Computed values

rutile titanium dioxide in P4<sub>2</sub>/mnm, Fe on the Ti site, charge +2, spin 2, about Cs symmetry, nucleus: O with 1 Fe at 1.90 Å and 2 Ti at 1.95 to 2.00 Å, 1.9 Å from the atom with the most spin, mean of 2 alike by hybrid DFT (HSE06) -> isotropic ¹⁷O hyperfine coupling a -2.55 MHz, axial ¹⁷O hyperfine coupling b (A∥ = a + 2b) 3.24 MHz, quadrupole coupling eQVzz/h of ¹⁷O -4.72 MHz, field-gradient asymmetry η 0.50, net spin on the atom (in its Voronoi cell) 0.041 electrons, net s spin on the atom (in its PAW sphere) 0.001 electrons
a free-standing (100) film of 2 cation layers cut from polar orthorhombic (Pca21) HfO2, polar axis c, in-plane lattice relaxed, with areas as cut, bare by one-shot HSE06 on r2SCAN+rVV10 orbitals and geometries (remark: not checked against measurements; the film left that phase as it relaxed, and what it became depends on the search) -> excess energy per surface area (mean of both faces, relative to the crystal) 0.703 J/m², energy relative to the bulk monoclinic (P21/c) phase 626.1 meV per cation
adsorbed Co(cyclo-CCHCHCHCH) on the (0001) facet of cobalt by optB88-vdW//rev-vdW-DF2 (remark: the same calculation in rev-vdW-DF2 missed its lab check) -> formation energy (against Co(s), CH4(g) and H2(g)) 5.88 eV
bixbyite indium oxide, N in an interstitial position, charge +1, spin 1, about C1 symmetry, nucleus: O with 4 In at 2.16 to 2.26 Å, 2.78 Å from the atom with the most spin by r2SCAN on HSE06 geometries (remark: in a test radical the isotropic part was over 25% off the all-electron value) -> isotropic ¹⁷O hyperfine coupling a -7.64 MHz, axial ¹⁷O hyperfine coupling b (A∥ = a + 2b) -2.49 MHz
Cl-covered W(110) (3.5 Cl atoms per nm² on the terrace), etch step *WOCl + *Cl → WOCl2(g) (the W is an adatom, and takes Cl from the terrace), 1.13 nm² cell by rev-vdW-DF2//r2SCAN+rVV10 (remark: not checked against measurements; the open-shell product is less sure) -> overall barrier (largest rise from any state to a later one, desorption included) 6.05 eV
aqueous conversion of [Mn(HO2)2(H2O)4] (octahedral, sextet, ligand bound by 2 O, protonated at O ×2) to [Mn(HO2)(H2O2)(OH)(H2O)2] (trigonal bipyramidal, sextet, ligand bound by 1 O and 1 OH, protonated at O ×2 and coordinated O), balanced by liquid water; ligand, in any protonation state: peroxide by LC-ωPBE-D3(BJ)/SMD//B3LYP-D4 with no outer waters (remark: not checked against measurements) -> standard Gibbs energy change at 25 °C -3.5 kJ/mol
L12 SnPd<sub>3</sub> in Pm-3m, r2SCAN structure by DFT-PBEsol -> ballistic conductance per area (across the (001) plane) 0.121 ×10¹⁵ S/m², ballistic conductance per area (across the (110) plane) 0.132 ×10¹⁵ S/m², ballistic conductance per area (across the (111) plane) 0.130 ×10¹⁵ S/m²
OH-covered a-SiO<sub>2</sub> with 4.1 OH nm⁻², reaction O-H* + O-Co(C5H5)* → (O)2Co* + CpH (later ligand exchange; following O-H* + CoCp2 → O-Co(C5H5)* + CpH; the grafted Co is bonded to one O and one OH of the surface), 1.45 nm² cell by transition-state theory on rev-vdW-DF2//r2SCAN+rVV10 (remark: r2SCAN+rVV10 missed its lab check on barriers; a spin crossing wasn't calculated; one patch of a glass that a learned potential made; the products lie above the transition state) -> log10 of the rate constant of crossing the barrier in s⁻¹ (100 °C) -5.5, log10 of the rate constant of crossing the barrier in s⁻¹ (200 °C) -1.6, log10 of the rate constant of crossing the barrier in s⁻¹ (300 °C) 1.0, log10 of the rate constant of crossing the barrier in s⁻¹ (400 °C) 2.8
Si-terminated bare CoSi<sub>2</sub>(111) surface (outermost trilayer Si-Co-Si), C atom (bonded to O and S, and to Co of the surface) of intact adsorbed COS, coverage 0.91 per nm² by RPBE ΔSCF on r2SCAN+rVV10 geometries (remark: its lab check passed, but had no case like this; at best metastable, as a reacted form is lower) -> core-level C 1s binding energy (from the Fermi level, calibrated to one measured line) 285.47 eV
H atom adsorbed on Ir(111) at a NH precoverage of 5.8 nm⁻², 1.03 nm² cell by rev-vdW-DF2 (remark: this method missed its lab check on clean surfaces) -> formation energy (against H2(g)) -0.50 eV, change in adsorption energy from the clean surface (positive if weaker) 0.00 eV
Co at the Σ3 (111)[1-10] symmetric tilt grain boundary (coherent twin) in fcc Cu, substituting for Cu, 3.01 solute atoms per nm² by r2SCAN + Landauer transport (remark: this method missed its lab check on pure metals' clean boundaries; the solute hardly binds there; the solute's site lies off the boundary plane; the functionals differ widely on the added resistance; what a magnetic solute adds depends strongly on the functional; may not be converged) -> specific resistance of one spin channel alone (spin up) 0.0669 fΩ m², specific resistance of one spin channel alone (spin down) 0.292 fΩ m²
bare RuAl (110) substrate, surface Ru atom (bonded to 6 Al and 4 Ru, and to 2 C of the adsorbate; 0.2 Å above the adsorbate-free surface's top heavy atom) beside reacted MgCp2 (split into C5H5Mg (on Al and Ru) and C5H5 (on Ru)), coverage 1.00 per nm² by r2SCAN ΔSCF on r2SCAN+rVV10 geometries (remark: its lab check passed, but had no case like this; its calibration, in a metal, may not carry over; other products may be lower) -> core-level Ru 3d5/2 binding energy (from the Fermi level, calibrated to one measured line) 278.98 eV
titanium monosilicide in Pnma, V_Ti–C complex, C next to 2 Si and 3 Ti by DFT (r2SCAN) -> vibrational energy ħω of C in the fixed host (lowest of three modes) 39 meV, vibrational energy ħω of C in the fixed host (middle of three modes) 87 meV, vibrational energy ħω of C in the fixed host (highest of three modes) 90 meV
titanium nitride in Fm-3m, solute Cu atoms, rich limits set by the pure elements or spontaneous vacancies, ignoring other compounds by PBEsol on r2SCAN geometries (remark: the same calculation in r2SCAN missed its lab check) -> equilibrium activation energy of diffusion by Ti vacancies, from its most stable site (Ti-rich) 5.93 eV, equilibrium activation energy of diffusion by N vacancies, from its most stable site (Ti-rich) 2.79 eV, equilibrium activation energy of diffusion by Ti vacancies, from its most stable site (N-rich) 3.02 eV, equilibrium activation energy of diffusion by N vacancies, from its most stable site (N-rich) 10.04 eV
decomposition of surface-bound cyclo[CH(SiI<sub>2</sub>)CHCHCHCH] to surface cyclopentadienyl and surface SiI<sub>2</sub> on Mo<sub>3</sub>Si(110) terminated by Si by r2SCAN+rVV10//rev-vdW-DF2 (remark: not checked against measurements) -> reaction energy (each species adsorbed separately) 0.40 eV
surface reaction Al(N(CH<sub>3</sub>)<sub>2</sub>)Br<sub>2</sub>(ads) → Al(N(CH<sub>3</sub>)<sub>2</sub>)Br(ads) + Br(ads) on Al<sub>3</sub>Sc(111) with Al/Sc termination by optB88-vdW//rev-vdW-DF2 (remark: this method puts whole depositions too far uphill) -> reaction energy (each species adsorbed separately) -0.15 eV